MS2 predicts that Y2ScAlO6 (P-6m2, hexagonal) (pressurized to 9 GPa) has a mean electron mass of 0.86 electron masses.
LDA gives Hf4S7Se (P3m1, trigonal) (-1.5% biaxial strain parallel to (0001)) a mean electron mass of 0.42 electron masses.
GGA-PBEsol gives Sc3InN4 (R-3m) (+2.4% uniaxial strain along [0001], other dimensions held) a mean electron mass of 0.41 electron masses.
r²SCAN gives a sheet of BaBrI a mean electron mass of 0.85 electron masses.
rev-vdW-DF2 gives ScGe2SbSe5 (P3m1) (-2.25% biaxial strain in the (0001) plane, other dimensions held) (remark: doubtful: the gap is so narrow that the bands may be inverted) a mean electron mass of 0.55 electron masses.
GGA-PBE predicts that NaLiAl2O4 (Pc) (-2% biaxial strain in the (100) plane) has a mean electron mass of 0.45 electron masses.
GGA-PBEsol predicts that LiPSe2 (Cc, monoclinic) has a mean electron mass of 0.39 electron masses.
r²SCAN gives BaSrTiPbO6 (Pmm2) (+2.4% biaxial strain in the (001) plane) a mean electron mass of 0.44 electron masses.
r²SCAN predicts that Ba2SrSi6N2O12 (P3, trigonal) (pressurized to 6 GPa) has a mean electron mass of 0.55 electron masses.
LDA gives In2Ga3AlN6 (Cm, monoclinic) a mean electron mass of 0.13 electron masses.
PBEsol+U predicts that TaNbV2O10 (Pm, monoclinic) has a mean electron mass of 0.76 electron masses.
WC gives SrCaTi2O6 (I-42m, tetragonal) (remark: doubtful) a mean electron mass of 0.81 electron masses.
LDA gives SnZnS2 (P-6m2, hexagonal) a mean electron mass of 0.72 electron masses.
LDA predicts that Sn3Si3N8 (Pm, monoclinic) (+1.2% biaxial strain parallel to (010)) has a mean electron mass of 0.32 electron masses.
GGA-PBE predicts that InAlN2 (Cm, monoclinic) has a mean electron mass of 0.17 electron masses.
GGA-PBEsol predicts that α-quartz silica (P3221, trigonal) has a mean electron mass of 0.50 electron masses. In the lab, SiO2 (amorphous) shows an electron mass of 0.5 m_e (film, tunnelling effective mass, thermally grown thin oxide, Fowler-Nordheim tunnelling).